Computed values

reaction of NH2OH, via its O atom, with the SiO2 cluster model Si(OSiH3)2F-OSiH3 that breaks the Si–O bond in aqueous solution, microsolvated by 3 extra waters, 1 mol/L etchant, associative route / ωB97M-V/SMD//B3LYP-D4 (remark: this method missed its lab check; in ωB97M-V/SMD it lies below a neighboring minimum, so is no barrier from that side) / G_rel of the 2nd TS (H transfer, 25 °C, reference: reactants at infinite separation): 70.7 kJ/mol / G_rel of the 3rd TS (Si-O bond-breaking step, T = 25 °C, zero at isolated reactants): 71.9 kJ/mol
the reaction Ru(Me-amd)2(CO)2* → Ru(Me-amd)2(CO)* + CO* on Ru(0001) precovered with 5.0 O per nm², 1.59 nm² cell, Me-amd: N,N'-dimethylacetamidinate / RPBE//rev-vdW-DF2 (remark: the reactant is unbound in this method, so this means little) / activation energy from the adsorbed reactant: 0.47 eV
monoclinic HfO2 (P21/c), interstitial F, charge -1, no free-carrier scattering, 1e20 defects/cm³, averaged over directions / HSE06 (partly with r²SCAN force constants) + T-matrix and Boltzmann transport (remark: the same calculation in r2SCAN missed its lab check on dopants that give free carriers; the defect's scattering is probably a little low; the host's anharmonic force constants fit less well than usual) / kL (T = 200 K): 15.6 W/mK / kL (T = 400 K): 8.19 W/mK / kL (T = 600 K): 5.76 W/mK
amorphous In-Ga oxide (In:Ga = 1:1), O atom (bonded to 2 In and 1 Ga at 1.82 to 2.23 Å), defect-free, quenched sample 7 / HSE06 on r²SCAN geometries (remark: such values missed their lab check; a learned potential made the glass; the sign means little, as η is near 1) / ¹⁷O C_Q: -5.44 MHz
amorphous In-Ga-Zn oxide (In:Ga:Zn = 1:3:2), O atom (of a hydroxyl; neighbours Zn at 1.91 Å (which has 4 O), Zn at 2.01 Å (4 O), Zn at 2.09 Å (5 O); H at 0.993 Å; 0.99 Å from the defect) at interstitial H (charge +1; as a hydroxyl; nearest metals Ga at 2.3 Å, Zn at 2.4 Å, Zn at 2.4 Å, Ga at 2.7 Å and Zn at 2.7 Å) / DFT-r2SCAN (remark: not checked against measurements; a learned potential made the glass; without the cell's charged background, about 0.2 eV higher per unit of positive charge; with the core hole its sign may differ) / initial-state oxygen 1s core-electron binding energy minus its mean value in the film without defects: 0.10 eV / initial-state O 1s core-level shift (CLS) from the same atom's binding energy in the pristine structure: 0.53 eV
OH-terminated α-cristobalite SiO2(101) with 4.9 OH nm⁻² as single silanols, reaction B-O-H* + ZnEt2 → B-O-ZnEt* + C2H6 (next cycle's ligand exchange; following O-H* + BCl3 → O-BCl2* + HCl and then O-BCl2* + H2O → O-BCl(OH)* + HCl and then O-BCl(OH)* + H2O → O-B(OH)2* + HCl; the grafted B is bonded to one O of the surface), 1.63 nm² supercell / HSE06-D3(BJ)//r²SCAN+rVV10 (remark: r2SCAN+rVV10 missed its lab check on barriers) / forward barrier from the adsorbed state: 0.70 eV / energy of the transition state with respect to the infinitely separated reactants: -0.02 eV / ΔE‡_rev (adsorbed products → TS): 1.62 eV / effective activation barrier E_eff (maximum height of any state above any preceding state, desorption included): 0.70 eV
Ga vacancy near the interface of amorphous HfO2 on amorphous InGaZnO4, distance from interface 1 into the amorphous InGaZnO4: 1.0 Å / DFT-HSE06 (remark: one site in one model; shallow levels aren't counted; includes a wider rearrangement of the stack; a broken-symmetry spin state) / stable defect charge at EF − EV = 0, with EV that of a-InGaZnO4: 4 e / stable charge q with the Fermi energy at the amorphous InGaZnO4 conduction-band edge: -1 e
Ge dangling bond (backed by three Si) with added F near the interface of SiO2 on relaxed Si0.75Ge0.25(001), 0.6 angstroms inside the Si0.75Ge0.25 from interface 2 / DFT-r2SCAN (remark: one site in one model; the site was built around H, so may be tight; a lower structure may be missing; not checked against measurements) / fluorine binding energy (positive when bound, relative to the free atom) for a charge-conserving reaction at q = 0: 4.67 eV / energy gain upon attaching an isolated fluorine atom with the electron chemical potential at the VBM of Si0.75Ge0.25: 4.67 eV / binding energy relative to an isolated F atom with the Fermi level at midgap of Si0.75Ge0.25 (positive = bound): 4.67 eV / Eb vs. free F atom (EF = Ec of Si0.75Ge0.25, > 0 if bound): 4.46 eV
Al-for-Hf substitution at the (010)-plane 180° ferroelectric domain wall in o-phase (Pca2_1) Hf0.5Zr0.5O2, tetragonal pattern kept, polar layers in register, cations ordered in planes alternating along c, -1% biaxial strain across the polar axis, charge -1, defect at (0, 0, 0) of the non-polar parent cell, one defect per 53 Å² of wall / HSE06 on r²SCAN+rVV10 geometries (remark: not checked against measurements; the wall slides freely from some places; the wall is held partway through a step, so it depends on the defects' spacing; uncorrected for its images' field, which can attract the wall) / defect-to-DW binding energy (positive means attraction): 0.356 eV
amorphous InGaZnO4 of low density (4.75 g/cm³), O atom (bonded to 1 In, 2 Ga and 1 Zn; to 1 In and 2 Ga without the defect; 2.68 Å from the defect) at an O vacancy (charge +2; the missing O was bonded to 2 Ga and 2 Zn; nearest metals Ga at 1.7 Å, Zn at 2.1 Å, Ga at 2.5 Å, Zn at 2.7 Å and Ga at 3.1 Å) / DFT-r2SCAN (remark: such values missed their lab check; a learned potential made the glass; includes a lasting rearrangement of the glass) / ¹⁷O C_Q: 5.01 MHz / quadrupole asymmetry parameter η: 0.33
Ga at the Σ13 (431)[-111] symmetric tilt grain boundary in bcc Mo, one solute atom per 1.01 nm² / RPBE (remark: the same calculation in r2SCAN missed its lab check) / ΔE_seg for the most stable segregation site, bulk Mo substitutional reference (negative = attractive): -0.37 eV
AbC CbA-derived SnSSe/HfSe2 bilayer with the upper SnSSe layer translated by 5/12 of the long diagonal, S-Sn-Se from the bottom, strain-matched to a common lattice, stacking letters run upward with anion sites capitalized, AbC AcB falls at 1/3 / r²SCAN+rVV10 (remark: not checked against measurements) / total energy relative to the AbC AcB stacking: 10.21 meV per unit cell / interlayer separation measured between the facing planes of atoms: 3.150 Å / electrostatic potential offset between vacuum plateaus (top minus bottom): 298.8 mV